Calculated properties

Al$_2$Cu$_4$Sr$_3$ [C2/m, monoclinic], substitutional barium impurity at the strontium site (BaSr) (15-fold site), 1 in 9
functional: HSE
density of states N(E) averaged over approximately E$_F$ ± 0.4 eV: 0.417 states/eV per atom

6R-tantalum diselenide, substitutional lead impurity at the tantalum site (PbTa) (site 2 of 2), 1 in 8
functional: rVV10
density of states N(E) averaged over approximately E$_F$ ± 0.4 eV: 0.563 states/eV per atom

Cu$_2$Pt$_2$La$_3$Ge$_4$ [Immm, orthorhombic], neutral lanthanum self-interstitial ($\mathrm{La_{i}}$), 33-atom cell
functional: r2SCAN+SOC
density of states N(E) averaged over approximately E$_F$ ± 0.4 eV: 0.494 states/eV per atom

Bi2Te3-type indium(III) telluride
functional: DFT-LDA
density of states N(E) averaged over approximately E$_F$ ± 0.4 eV: 0.399 states/eV per atom

Ga$_4$Mg$_6$Ba [P-6m2, hexagonal], neutral magnesium on the gallium site (MgGa) (9-fold site), 33-atom cell
functional: r2SCAN+SOC
density of states N(E) averaged over approximately E$_F$ ± 0.4 eV: 0.318 states/eV per atom

CuMoNbTi [F-43m, cubic]
functional: optB88-vdW
density of states N(E) averaged over approximately E$_F$ ± 0.4 eV: 0.895 states/eV per atom

PtRh$_2$ [Pnma, orthorhombic], neutral rhodium on the platinum site (RhPt), 24-atom cell
functional: GGA-PBEsol
density of states N(E) averaged over approximately E$_F$ ± 0.4 eV: 1.520 states/eV per atom

Al$_3$Y$_5$C$_4$ [P4/mbm, tetragonal], substitutional boron impurity at the carbon site (BC) (next to 2 Al), 12.5% B
functional: HSE
density of states N(E) averaged over approximately E$_F$ ± 0.4 eV: 0.212 states/eV per atom